Calculated properties

* HfO₂ (Pca2₁) doped with Si at 6.25% of the cation sublattice, (001) film with ε_xx = ε_yy = -2% in the film plane, one Hf₃₀Si₂O₆₄ SQS supercell, homogeneous reversal via space group Pbcm, O atoms traversing the cation planes: PBEsol (remark: the same calculation in r2SCAN+rVV10 missed its lab check; real films switch at far lower fields) forward intrinsic coercive field (maximum-slope estimate from the switching path) 20.1 MV/cm, E_c,int from the path's maximum slope, backward direction 19.2 MV/cm
* 4-atom bismuth nucleus on clean θ-TaN(0001) (Ta-terminated), lowest total energy among the structures sampled, no cluster-surface reaction: PBEsol (remark: the same calculation in r2SCAN+rVV10 missed its lab check; a larger cell may hold a lower, longer shape) energy released per atom when isolated adatoms aggregate into the cluster (positive if exothermic) -0.11 eV, detachment energy of one atom to an isolated adatom -0.16 eV, cluster binding energy per atom with respect to atoms in vacuum (> 0 if bound) 4.85 eV, fragmentation energy into adsorbed clusters of 2 and 2 atoms 0.28 eV
* the Σ7 (41-50)[0001] symmetric tilt grain boundary in hcp Zr: PBEsol (remark: the same calculation in r2SCAN missed its lab check; a lower structure may exist; may depend on the cell's size; the boundary is a wide layer) E_GB 0.451 J m⁻²
* bare (110) face of molybdenum, reaction MeSH → CH3S* + H* (by C-H scission; MeSH = methanethiol), in-plane cell area 1.12 nm²: r2SCAN+rVV10 d_TS(C–H) of the bond cleaved in the reaction 1.43 Å, lower bound on the imaginary frequency of the transition state 1080 1/cm